{"formula": "Pd₃Se₄", "sg": "#12", "xc": "r²SCAN", "mean distance from Se to its 4 nearest neighbours [Å]": 2.586}
{"formula": "Mg2Zn4Se5Te", "sg": "Cm", "xc": "r²SCAN", "mean distance from Se to its 4 nearest neighbours [Å]": 2.511}
{"formula": "Li4Al2Ga2Te5Se3", "sg": "P1", "xc": "GGA-PBEsol", "mean distance from Se to its 4 nearest neighbours [Å]": 2.501}
{"formula": "Hg₃Zn₃Se₂S₂Te₂", "sg": "#8", "xc": "HSE06", "mean distance from Se to its 4 nearest neighbours [Å]": 2.619, "mean distance from S to its 4 nearest neighbours [Å]": 2.505}